Computed values

- Y$_{2}$VO$_{5}$ in C2/c, #15, S$_\text{O}$ defect (site 2 of 5), 1 in 20: AM05+U net spin magnetization integrated over the cell 4 μB, maximum local spin moment 0.963 μB
- double perovskite Ca$_{2}$NiWO$_{6}$, Pt$_\text{Ni}$ defect, 1 in 4: DFT (PBEsol) (remark: doubtful: the moment doesn't fit the electron count, so bands are partly filled on this k-mesh) net spin magnetization integrated over the cell 4.741 μB, maximum local spin moment 1.465 μB
- CuGaCl$_{2}$I$_{2}$ in P1, #1, Se$_\text{Cl}$ defect (site 1 of 2), 1 in 12: r2SCAN+D4 net spin magnetization integrated over the cell 1 μB, maximum local spin moment 0.321 μB
- Mg$_{3}$Cd$_{3}$Se$_{4}$Te$_{2}$ in P3m1, #156, Bi$_\text{Te}$ defect (next to 4 Cd), 1 in 8: DFT (PBEsol) (remark: doubtful: the moment doesn't fit the electron count, so bands are partly filled on this k-mesh) net spin magnetization integrated over the cell 0.556 μB, maximum local spin moment 0.147 μB
- MnBi2S4 in C2/m, neutral Bi vacancy (6-fold site), 28-atom cell: DFT (PBEsol) (remark: not the ground state) net spin magnetization integrated over the cell 17 μB, maximum local spin moment 4.010 μB
- CuBC4N4 in P-43m, Ga substituting for N, 1 in 16: DFT (PBEsol) net spin magnetization integrated over the cell 2 μB, maximum local spin moment 0.752 μB
- spinel GeCu2O4 in I41/amd, Se substituting for O, 1 in 16: r2SCAN+rVV10 net spin magnetization integrated over the cell 0.000 μB, maximum local spin moment 0.676 μB
- TiIr$_{6}$Rh in Fm$\bar{3}$m, #225, Co$_\text{Rh}$ defect, 1 in 4: HISS (remark: doubtful) net spin magnetization integrated over the cell 0.150 μB